Simulation summary

Crystal & Space group & Method & Computed bandgap energy [eV] \\
\hline
monoclinic TlInTe5 & C2, no. 5 & PW91 & 0.23 \\
cubic SnBr4 (tetrabromostannane) & P-43m, no. 215 & r²SCAN+D3(BJ) & 2.40 \\